Mg2GeO4 in Imma
functional: GW (G0W0 from r2SCAN)
theoretical maximum gap around the Fermi energy: 5.662 eV
theoretical HOMO-LUMO gap: 5.662 eV
experiment: Mg2GeO4 (spinel, Fd-3m): optical gap 5.1 eV (film, spectroscopic ellipsometry)

U2SbN2 in P-3m1
functional: MACE-MPA-0 (machine-learned potential)
E_form: -1.16 eV atom⁻¹

TlSe-type In0.5Ga0.5Te, (100) slab, 8.3 Å thick layer
functional: GGA-PBEsol
ionisation energy: 4.99 eV

monoclinic Ba2BiTaO6, Cr(Bi), 1 out of 4
functional: r2SCAN+rVV10
cell spin magnetic moment: 3 μB
maximum site-projected spin moment: 2.570 μB

TiMo3S5Se3 in Cm, neutral S(Mo) (site 2 of 3), 24-atom supercell, referenced to the pure elements
functional: HSE06+D3(BJ)
remark: doubtful: it includes the strain energy of another functional's geometry
E_f: 5.82 eV

Au6Ag2Ge in Cmmm, (110) slab, 13.8 Å thick layer
functional: r2SCAN+SOC
density of states within about 0.2 eV of the Fermi energy: 0.355 states/eV per atom

MgHg2SSe2 in Cmc21, (010) slab, 10.9 Å thick layer
functional: HSE06
electron affinity (EA): 4.38 eV

huntite-type LaFe3B4O12, neutral Vac(B) (site 2 of 2), supercell of 40 atoms
functional: HSE06
remark: not the ground state; doubtful
theoretical maximum gap around the Fermi energy: 1.370 eV

RbNiC2N2Cl in I4/mmm
functional: HSE06
theoretical maximum gap around the Fermi energy: 3.947 eV
theoretical HOMO-LUMO gap: 3.947 eV
maximum site-projected spin moment: 1.728 μB

IOF3 in P212121, Sn(I), Sn doping level: 25%
functional: r2SCAN+D3(BJ)
theoretical maximum gap around the Fermi energy: 2.401 eV
theoretical HOMO-LUMO gap: 0.979 eV

Al4N2PAs in R3m, neutral As(Al) (site 4 of 4), supercell of 32 atoms
functional: LAK
density of states within about 0.4 eV of the Fermi energy: 0.084 states/eV per atom

Ca6PdSb2 in P-62m
functional: MACE-MPA-0 (machine-learned potential)
elastic modulus C44: 27.38 GPa
Voigt-Reuss-Hill Poisson ratio ν_VRH: 0.236

BaZrPd2Sb2 in P-3m1, (11-20) surface, 6.8 Å film
functional: WC
WF: 3.35 eV

V4GeSiN2 in P-6m2
functional: HISS
remark: doubtful: the k-mesh, or the interpolation on it, may be too coarse
density of states within about 0.4 eV of the Fermi energy: 0.575 states/eV per atom

Ba3NbSn2O9 in P-3m1
functional: HSE06
remark: doubtful: it includes the strain energy of another functional's geometry
E_form: -2.48 eV atom⁻¹

ordered InAs0.2P0.6Sb0.2 in P1
functional: GGA-PBEsol
cell volume per atom: 27.4 Å³/atom

Sc2SiS in Cmcm
functional: r²SCAN
a: 3.814 Å
cell length b: 20.31 Å
lattice constant c: 3.696 Å

MgV2Rh3 in P4/mmm
functional: HSE06
remark: doubtful: it includes the strain energy of another functional's geometry
E_form: -0.51 eV atom⁻¹

CaBi in P63/mmc, (10-10) slab, 16.8 Å thick layer
functional: r2SCAN+SOC
remark: doubtful: it includes the strain energy of another functional's geometry
surface energy: 0.56 J/m²

RuAsO4 in I41md, N substituting for O (next to 2 As and 1 Ru), 1 in 16
functional: GGA-PBEsol
density of states within about 0.4 eV of the Fermi energy: 0.393 states/eV per atom

ordered NbMoS3.5Se0.5 in Pm, Sb(S) (site 2 of 7), 1 out of 14
functional: MS1
density of states within about 0.4 eV of the Fermi energy: 0.467 states/eV per atom

D024 TiPd3 in P63/mmc, In(Pd) (site 2 of 2), 1 out of 36
functional: r2SCAN+SOC
density of states within about 0.4 eV of the Fermi energy: 0.596 states/eV per atom

ordered Hf0.5Zr0.5As0.5P0.5 in R3m, (11-20) slab, 3.7 Å thick layer
functional: GGA-PBEsol
WF: 4.45 eV

YRhAl5 in P4/mmm, neutral Al(Y), supercell of 56 atoms
functional: GGA-PBEsol
density of states within about 0.4 eV of the Fermi energy: 0.297 states/eV per atom